ωB97M-V//ωB97X-D3(BJ) predicts that the gas-phase dissociation LaCl2(NiPr2)⁻ → LaCl(NiPr2) + Cl⁻ (remark: not checked against measurements) has a 0 K dissociation energy of 2.67 eV.
harmonic transition-state theory on optB88-vdW//rev-vdW-DF2 gives Nb(CH₃)₃Cl₂* ⟶ Nb(CH₃)₃Cl* + Cl* on a 7.8 nm⁻² Cl-precovered, Si-terminated NbSi₂(10-12) surface (1.53 nm² cell) (remark: the same calculation in rev-vdW-DF2 missed its lab check on clean surfaces' barriers; the layer has a lower arrangement that the search missed; the surface itself rearranges; the layer rearranges into a higher form than its reference, and a lower one may exist; may be too fast, as any rise to the separated fragments isn't counted) a log10 of the unblocked reaction probability per gas-surface encounter at 300 °C (no blocking by the layer) of -34.1.
r2SCAN predicts that a pair made of a substitutional S impurity at the C site and a substitutional B impurity at the Si site (SC–BSi) in 4H-SiC in P6₃mc, no. 186 (4H polytype, charge +1, Cs symmetry) has a mean B–C distance (defect B to 3 C neighbours) of 1.689 Å and a net integrated spin magnetization of 0 μB.
r2SCAN+rVV10 gives a substitutional P impurity at the Te site (PTe) in Mg₃CdTe₄ in P-43m, no. 215 (an ordered alloy) an unpaired electron count at charge +1 of 0.0, an unpaired electron count at charge 0 of 1 and an unpaired electron count at charge -1 of 0.0.
HSE06 on r2SCAN geometries predicts that an O atom (bonded to 2 In, 1 Ga and 1 Zn; 2.71 Å from the defect) at interstitial H (charge +1; as a hydroxyl; nearest metals Zn at 2.4 Å, In at 2.5 Å, Zn at 2.7 Å, In at 2.8 Å and Ga at 2.8 Å) in a-InGaZnO (In:Ga:Zn = 3:1:2) (remark: such values missed their lab check; a learned potential made the glass) has a ¹⁷O quadrupole coupling constant (C_Q) of 3.36 MHz.
r2SCAN+rVV10 predicts that a freestanding (001)-oriented ZrO₂ thin film 6 cation layers thick, cut from the ferroelectric orthorhombic Pca2_1 phase (polar axis c, 1×2 cell, with 2 × (OH⁻ added on the positive face and H⁺ added on the negative face), doped with 1 Be for Zr and 1 O vacancy per 53 Å² cell, dopants in the middle layers) (remark: not checked against measurements; sensitive to the arrangement of H; the k-mesh can miss a band edge) has an ionization energy at the positive polar face of 6.55 eV, an ionisation energy at the polarisation's negative face of 7.19 eV, an electron affinity E_vac − EC on the side with positive bound polarization charge of 2.64 eV, an electron affinity χ of the negatively poled surface of 3.28 eV and a computed bandgap energy (counting any surface states) of 3.91 eV.
PBEsol on r2SCAN geometries predicts that the recoil ejection of Al(OH) from the surface of AlN(0001), with OH on three in four of the top Al atoms and H2O on the rest (kick along the outward normal to the group Al(OH) as a whole, which has 3 Al-N bonds to the surface and whose Al lies 2.28 Å below the highest atom, 1.00 nm² cell at 0 K) (remark: not checked against measurements) has an energy to remove a neutral Al(OH) fragment to infinity without any relaxation of 9.64 eV.
rev-vdW-DF2 predicts that a bilayer of SnSSe (S-Sn-Se from the bottom) on PtSe₂ in AbC AcB stacking (sites lettered from the bottom, anions in capitals, strained to a common lattice) (remark: not checked against measurements; rough, as the gap is nearly or fully closed; sensitive to the choice of valence shells) has a van der Waals gap (distance between facing atomic planes) of 2.888 Å.
optB88-vdW//rev-vdW-DF2 gives (CH₃)₂NNH₂ on Cl/Mo(110) at an Cl precoverage of 8.0 atoms/nm² (1.12 nm² cell) (remark: the same calculation in rev-vdW-DF2 missed its lab check on clean surfaces; the layer rearranges into a higher form than its reference, and a lower one may exist) a binding energy to the surface (negative if bound) of -0.56 eV and a change in E_ads with respect to the pristine surface (positive = less strongly bound) of 1.24 eV.
HISS gives a Si dangling bond (backed by three Si) with P in place of the Si near the interface of nitrided SiO2 on Si(001) (1.4 Å into the Si from interface 1) (remark: one site in one model; shallow levels aren't counted) an equilibrium charge state for any Fermi level position in the Si gap of 0.00 e.
PBEsol + harmonic transition-state theory on rescaled r2SCAN geometries and vibrations gives F migration by the interstitial mechanism in VSi2 in P6222 (in the fastest direction, along [001], under 1 bar of F2, as if the solution stayed dilute and no compound formed) (remark: not checked against measurements; reaching this path from the most stable site may cost more) a log10 permeability in atoms/(m·s) at 100 °C of -8.6, a log10 permeability in atoms/(m·s) at 400 °C of 3.2 and a log10 permeability in atoms/(m·s) at 800 °C of 8.8.
r2SCAN + T-matrix and Boltzmann transport gives a vacancy on Zn's site in zinc-blende ZnSe in F-43m (charge -2, no free-carrier scattering, 1e20 defects/cm³) (remark: this method missed its lab check on dopants that give free carriers; the defect's scattering is probably a little low; a lower structure may have been missed; this charge state may not be the stable one) a κph at T = 200 K of 15.6 W/mK, a κph at T = 400 K of 8.81 W/mK and a κph at T = 600 K of 6.04 W/mK.